Simulation summary

LuFeO3 [R-3c]
functional: HSE
remark: doubtful
calculated VBM–CBM gap: 2.00 eV
measured: LuFeO3 (orthorhombic perovskite, Pnma): optical gap 2.06 eV (powder, direct-transition Tauc fit, UV-vis absorbance)

AgCaSeI [R3̄m]
functional: SCAN
calculated VBM–CBM gap: 1.92 eV

MoHf₂SiC₄ [P3m1], +2.25% uniaxial strain parallel to [11̄00]
functional: HSE
calculated VBM–CBM gap: 0.00 eV

hafnium diselenide [R3̄m], at p = 0.5 GPa
functional: LDA
calculated VBM–CBM gap: 0.00 eV
measured: HfSe2 (P-3m1) at ambient pressure: band gap 1.1 eV